First-principles data

Compound  Symmetry  Theory  Energy relative to the composition-weighted average of ZrTiO4 and HfTiO4 in their Pc forms [meV per atom]
Ti2ZrHfO8  P1, triclinic  GGA-PBEsol  0.090